Calculations on monoclinic Cu2HgSiSe2Te2 [C2, monoclinic] with HSE06 hybrid DFT yield a theoretical minimum direct band gap of 0.852 eV and a hole conductivity effective mass (directional harmonic mean) of 0.203 m_e.